Formula	Space group	Theory	Remark	Result
K3AuSeS	R3c, no. 161	DFT (PBEsol)	-	lowest Γ-point phonon frequency excluding acoustic modes (imaginary reported as negative) 49.63 cm^-1; direction-averaged optical dielectric constant 3.728; n_avg (long-wavelength limit, mean over directions) 1.931; birefringence n∥ − n⊥ relative to the optic axis 0.379
ZrSnO4	Cmmm, no. 65	r2SCAN meta-GGA	without LO-TO splitting	highest Γ-point phonon frequency 765 cm^-1